First-principles data

an α-In2Se3-type monolayer of Ga2SSe2 (S-Ga-Se-Ga-Se from the bottom) (the polar form is the one with its fourfold metal below, uniform polarization reversal at fixed lattice, starting with the fourfold metal below and sixfold above, s is the path length over all atoms) was studied in r²SCAN+rVV10 (remark: not checked against measurements), where its electrostatic potential jump across the slab at s = 4.3 Å, top minus bottom vacuum equals 1.59 V.